crystal; symmetry; theory; result
HfCu2; I4/mmm; DFT-r2SCAN; "interband part of Im ε(ω) at a photon energy of 0.5 eV 27; interband part of Im ε(ω) at a photon energy of 0.75 eV 34; interband part of Im ε(ω) at a photon energy of 1 eV 35; interband part of Im ε(ω) at a photon energy of 1.25 eV 27; interband part of Im ε(ω) at a photon energy of 1.5 eV 23; interband part of Im ε(ω) at a photon energy of 2 eV 24"
Ba2Sc2Sb2S; I4/mmm; r2SCAN+rVV10; "interband part of Im ε(ω) at a photon energy of 0.5 eV 26; interband part of Im ε(ω) at a photon energy of 0.75 eV 13; interband part of Im ε(ω) at a photon energy of 1 eV 7.6; interband part of Im ε(ω) at a photon energy of 1.25 eV 5.1; interband part of Im ε(ω) at a photon energy of 1.5 eV 5.3; interband part of Im ε(ω) at a photon energy of 2 eV 8.4"
Y2PtAl; P21/m; DFT-r2SCAN; "interband part of Im ε(ω) at a photon energy of 3 eV 5.8; interband part of Im ε(ω) at a photon energy of 5 eV 7.2"
Ir6Al2B; Fm-3m; DFT-r2SCAN; "interband part of Im ε(ω) at a photon energy of 3 eV 19; interband part of Im ε(ω) at a photon energy of 5 eV 10"
Y3PdCu2Al3; P-62m; DFT-r2SCAN; "interband part of Im ε(ω) at a photon energy of 0.5 eV 59; interband part of Im ε(ω) at a photon energy of 0.75 eV 33; interband part of Im ε(ω) at a photon energy of 1 eV 27; interband part of Im ε(ω) at a photon energy of 1.25 eV 17; interband part of Im ε(ω) at a photon energy of 1.5 eV 14; interband part of Im ε(ω) at a photon energy of 2 eV 14"
MnNi2Cu; P4/mmm; DFT-r2SCAN; "interband part of Im ε(ω) at a photon energy of 0.5 eV 25; interband part of Im ε(ω) at a photon energy of 0.75 eV 19; interband part of Im ε(ω) at a photon energy of 1 eV 21; interband part of Im ε(ω) at a photon energy of 1.25 eV 25; interband part of Im ε(ω) at a photon energy of 1.5 eV 26; interband part of Im ε(ω) at a photon energy of 2 eV 29"
Mg2NiGa; P6_3/mmc; DFT-r2SCAN; "interband part of Im ε(ω) at a photon energy of 0.5 eV 26; interband part of Im ε(ω) at a photon energy of 0.75 eV 31; interband part of Im ε(ω) at a photon energy of 1 eV 15; interband part of Im ε(ω) at a photon energy of 1.25 eV 14; interband part of Im ε(ω) at a photon energy of 1.5 eV 25; interband part of Im ε(ω) at a photon energy of 2 eV 21"
CaZr3N4; P6_3/mmc; DFT-r2SCAN; "interband part of Im ε(ω) at a photon energy of 0.5 eV 10; interband part of Im ε(ω) at a photon energy of 0.75 eV 3.6; interband part of Im ε(ω) at a photon energy of 1 eV 27; interband part of Im ε(ω) at a photon energy of 1.25 eV 19; interband part of Im ε(ω) at a photon energy of 1.5 eV 14; interband part of Im ε(ω) at a photon energy of 2 eV 1.9"